Crystal  Symmetry  Case  Theory  Remark  Result
double perovskite Ba2MgMoO6  -  -  DFT-PBEsol  -  one-third of the trace of the high-frequency dielectric tensor 4.977; direction-averaged n(0) 2.231; birefringence (ne − no) 0.000
TaMoCSe2  P3m1  -  rVV10  -  second-order elastic constant C33 74.15 GPa; second-order elastic constant C44 20.10 GPa; Hill-averaged Poisson ratio 0.256
TiRuW2N4  Pmm2  -  DFT-r2SCAN  -  ρ 11.51 g cm⁻³; average nearest-neighbor distance ⟨dNN⟩ 2.117 Å; lattice constant a 2.777 Å; b 2.858 Å; c-axis lattice parameter 10.41 Å; average nearest-neighbor distance at the 6-coordinate Ru site 2.279 Å
Sr2Ir2InSi  P4mm  -  AM05  -  electronic DOS in a window of about ±0.4 eV centered on the Fermi energy 0.469 states/eV per atom
Ca3InN  Pm-3m  -  DFT-r2SCAN  -  wavenumber of the lowest-lying optical phonon at the Brillouin zone centre (negative if imaginary) 108.5 1/cm; electron mean free path λ (300 K) 6.660 nm
NaHTe  P2_1/m  -  DFT-PBEsol  -  calculated Eg^dir 1.915 eV
InHCl  Immm  -  DFT-PBEsol  -  wavenumber of the lowest-lying optical phonon at the Brillouin zone centre (negative if imaginary) -150.8 1/cm; one-third of the trace of the high-frequency dielectric tensor 3.547; direction-averaged n(0) 1.883
ordered Mo0.75W0.25O3  Cm  -  DFT-r2SCAN  -  mean atomic volume 14 Å³/atom
SnSi3CGe3  R3m  -  MACE-MPA-0 (machine-learned potential)  without LO-TO splitting  maximum zone-center phonon frequency (no LO-TO splitting) 561 1/cm
VPbO2  R-3m  -  LDA+U  -  electronic DOS in a window of about ±0.2 eV centered on the Fermi energy 0.121 states/eV per atom; spin polarization ratio near the Fermi energy 27.94 %; largest local spin magnetic moment μ_spin 1.842 μ_B
GeSn2Te3  P-3m1  -  PET-OMat-S (machine-learned potential)  -  wavenumber of the lowest-lying optical phonon at the Brillouin zone centre (negative if imaginary) -56.68 1/cm
MgLa2Y  I-4m2  -  DFT-PBEsol  -  average vF 2.791 10⁵ m/s; Hill-averaged shear modulus GH 18.66 GPa; E_Hill 47.43 GPa; second-order elastic constant C11 47.72 GPa; second-order elastic constant C12 32.02 GPa; second-order elastic constant C13 24.46 GPa
Lu3AuO6  P-1  -  N12  -  hole effective mass mh* harmonically averaged over directions 1.804 m0
PbSi2CGe2  P3m1  biaxially strained by +2% in the (11-20) plane  PET-OMat-S (machine-learned potential)  -  mean atomic volume 22 Å³/atom
chalcopyrite BeSiN2  I-42d  at 7.5 GPa  DFT-HSE06  -  calculated bandgap energy 4.9 eV
PdNiIn2  Fm-3m  -  BEEF-vdW  -  wavenumber of the lowest-lying optical phonon at the Brillouin zone centre (negative if imaginary) 91.28 1/cm
La2Al2Se  C2/m  -  DFT-HSE06  -  electronic DOS in a window of about ±0.4 eV centered on the Fermi energy 0.313 states/eV per atom
Li2UO4  I4/mmm  -  DFT-HSE06  -  calculated bandgap energy 4.2 eV
InAl6P7  Imm2  -  DFT (LDA)  -  formation energy -0.6 eV per atom
YNiCdSi2  I-4m2  -  DFT-PBEsol  -  formation energy -0.5 eV per atom
W2Ti4C5Si  P3m1  -  DFT-r2SCAN  -  calculated bandgap energy 0.0 eV
Ti4MoRu3  P4/mmm  -  HSE12s  -  calculated bandgap energy 0.0 eV
Mg6SSe2Te3  Pm  -  PBE0  -  calculated Eg^dir 3.498 eV
WCo3Al2  P4/mmm  biaxially strained by +1.5% in the (001) plane  DFT-PBEsol  -  calculated bandgap energy 0.0 eV